Formula & Space group & Case & Theory & Remark & Result \\
\hline
In$_2$Hf$_4$C$_3$(0001) & P-3m1 & - & RPBE & on (0001), next to In & E$_a$(H$_2$(g) dissociative adsorption, RPBE) 1.33 eV; RPBE energy of the H$_2$ dissociation transition state relative to the gas-phase molecule and clean surface 1.33 eV; RPBE energy of H$_2$ fragments coadsorbed on neighboring sites 0.60 eV \\
GaAu$_2$Sc(001) & Amm2 & - & RPBE & on the first side of (001), next to Au and Ga & E$_a$(H$_2$(g) dissociative adsorption, RPBE) 1.02 eV; RPBE energy of the H$_2$ dissociation transition state relative to the gas-phase molecule and clean surface 1.02 eV \\
Ba$_{20}$OTe$_{19}$(001) & P-1 & - & RPBE & on (001), nearest to O & E$_a$(H$_2$(g) dissociative adsorption, RPBE) 0.16 eV; RPBE energy of the H$_2$ dissociation transition state relative to the gas-phase molecule and clean surface 0.16 eV \\
AlGaZnNi$_3$(11-20) & P3m1 & - & RPBE & on (11−20), next to Ni & E$_a$(H$_2$(g) dissociative adsorption, RPBE) 0.31 eV; RPBE energy of the H$_2$ dissociation transition state relative to the gas-phase molecule and clean surface 0.31 eV \\
ZnRh$_2$Te(001) & P4/nmm & - & RPBE & on (001), next to Rh & E$_a$(H$_2$(g) dissociative adsorption, RPBE) 1.70 eV; RPBE energy of the H$_2$ dissociation transition state relative to the gas-phase molecule and clean surface 1.70 eV; RPBE energy of H$_2$ fragments coadsorbed on neighboring sites 0.19 eV \\
Zn$_4$Pt$_3$Ni(101) & I4/mmm & - & RPBE & on the NiPtZn2 side of (101), nearest to Ni & E$_a$(H$_2$(g) dissociative adsorption, RPBE) 0.14 eV \\
Zn$_3$NiMgLi(10-11) & R3m & - & RPBE & on the NiZn2 side of (10−11), nearest to Ni & E$_a$(H$_2$(g) dissociative adsorption, RPBE) 0.18 eV \\
Ti$_2$GeSi$_3$(001) & Pmma & - & RPBE & on (001), next to Ge and Ti & E$_a$(H$_2$(g) dissociative adsorption, RPBE) 1.03 eV; RPBE energy of the H$_2$ dissociation transition state relative to the gas-phase molecule and clean surface 1.03 eV; RPBE energy of H$_2$ fragments coadsorbed on neighboring sites 0.93 eV \\
AlGaNi$_3$Si$_4$(101) & Imm2 & - & RPBE & on the AlSi2 side of (101), next to Al and Ni & E$_a$(H$_2$(g) dissociative adsorption, RPBE) 0.63 eV; RPBE energy of the H$_2$ dissociation transition state relative to the gas-phase molecule and clean surface 0.63 eV; RPBE energy of H$_2$ fragments coadsorbed on neighboring sites 0.00 eV \\
Ni$_2$LaAs$_2$(103) & I4/mmm & - & RPBE & on (103), nearest to Ni & E$_a$(H$_2$(g) dissociative adsorption, RPBE) 0.90 eV; RPBE energy of the H$_2$ dissociation transition state relative to the gas-phase molecule and clean surface 0.90 eV; RPBE energy of H$_2$ fragments coadsorbed on neighboring sites 0.78 eV \\
CdCo$_8$MgB$_8$(010) & P2/c & - & RPBE & on (010), next to Cd and Mg & E$_a$(H$_2$(g) dissociative adsorption, RPBE) 0.98 eV; RPBE energy of the H$_2$ dissociation transition state relative to the gas-phase molecule and clean surface 0.98 eV; RPBE energy of H$_2$ fragments coadsorbed on neighboring sites 0.10 eV \\
Ta2WAu & P4/nmm & (001) surface & RPBE & on (001), nearest to Au & E$_a$(H$_2$(g) dissociative adsorption, RPBE) 0.80 eV; RPBE energy of the H$_2$ dissociation transition state relative to the gas-phase molecule and clean surface 0.80 eV \\
Zn$_2$Ni$_5$B$_2$As(110) & P4/mbm & - & RPBE & on (110), next to Ni & E$_a$(H$_2$(g) dissociative adsorption, RPBE) 0.58 eV; RPBE energy of the H$_2$ dissociation transition state relative to the gas-phase molecule and clean surface 0.58 eV \\
Ni3InSnS2 & R-3m & (0001) surface & RPBE & on (0001), next to Ni & E$_a$(H$_2$(g) dissociative adsorption, RPBE) 0.96 eV; RPBE energy of the H$_2$ dissociation transition state relative to the gas-phase molecule and clean surface 0.96 eV; RPBE energy of H$_2$ fragments coadsorbed on neighboring sites 0.70 eV \\
Pt$_2$Ir$_6$B$_8$IBr$_2$(001) & P-1 & - & RPBE & on (001), next to B and I & E$_a$(H$_2$(g) dissociative adsorption, RPBE) 0.64 eV; RPBE energy of the H$_2$ dissociation transition state relative to the gas-phase molecule and clean surface 0.64 eV \\
Pd3Cu2 & R-3m & (0001) surface & RPBE & on (0001), next to Pd & E$_a$(H$_2$(g) dissociative adsorption, RPBE) 0.30 eV; RPBE energy of the H$_2$ dissociation transition state relative to the gas-phase molecule and clean surface 0.30 eV; RPBE energy of H$_2$ fragments coadsorbed on neighboring sites -0.60 eV \\